{"compound": "lanthanum ruthenium zinc phosphide (La3Ru2Zn2P)", "space_group": "#139", "system": "(001)-oriented surface", "method": "PET-MAD, on structures that it relaxed and DFT didn't", "remark": "on the La side of (001), next to La and Ru", "barrier to splitting gaseous N2 by a learned potential, which relaxed the structures [eV]": 0.45, "barrier to splitting adsorbed N2 by a learned potential, which relaxed the structures [eV]": 1.27, "transition-state energy for splitting N2 by a learned potential, which relaxed the structures [eV]": 0.45, "energy of N2's fragments side by side by a learned potential, which relaxed the structures [eV]": -1.30}
{"compound": "TaMoFeCoSi2(120) slab", "space_group": "#31", "method": "PET-MAD, on structures that it relaxed and DFT didn't", "remark": "on (120), next to Co, Fe, Mo, Si and Ta", "barrier to splitting gaseous N2 by a learned potential, which relaxed the structures [eV]": 0.11, "barrier to splitting adsorbed N2 by a learned potential, which relaxed the structures [eV]": 0.99, "transition-state energy for splitting N2 by a learned potential, which relaxed the structures [eV]": 0.11, "energy of N2's fragments side by side by a learned potential, which relaxed the structures [eV]": -1.34}
{"compound": "yttrium ruthenium germanide (YRu4Ge2)", "space_group": "#136", "system": "(211)-oriented surface", "method": "PET-MAD, on structures that it relaxed and DFT didn't", "remark": "on (211), next to Ru and Y", "barrier to splitting gaseous N2 by a learned potential, which relaxed the structures [eV]": 0.13, "barrier to splitting adsorbed N2 by a learned potential, which relaxed the structures [eV]": 1.21, "transition-state energy for splitting N2 by a learned potential, which relaxed the structures [eV]": 0.13, "energy of N2's fragments side by side by a learned potential, which relaxed the structures [eV]": -1.84}
{"compound": "calcium rhodium zinc phosphide (CaRh2ZnP)", "space_group": "#129", "system": "(001)-oriented surface", "method": "PET-MAD, on structures that it relaxed and DFT didn't", "remark": "on the Ca side of (001), next to Ca and Rh", "barrier to splitting gaseous N2 by a learned potential, which relaxed the structures [eV]": 1.37, "barrier to splitting adsorbed N2 by a learned potential, which relaxed the structures [eV]": 1.90, "transition-state energy for splitting N2 by a learned potential, which relaxed the structures [eV]": 1.37, "energy of N2's fragments side by side by a learned potential, which relaxed the structures [eV]": 0.28}